First-principles data

crystal; space group; system; functional; energy of formation [eV]
LaNiBN; P4/nmm; neutral B vacancy, B-rich; r2SCAN meta-GGA; 1.99
alpha-MnTe; -; neutral missing tellurium atom, μ_Te at the Te-rich limit; r2SCAN+rVV10; 3.33
TlNbOBr4; C2; neutral O vacancy, O-rich; r2SCAN+rVV10; 4.75
pyrite CoS₂; -; neutral missing cobalt atom, μ_Co at the Co-rich limit; r2SCAN meta-GGA; 1.59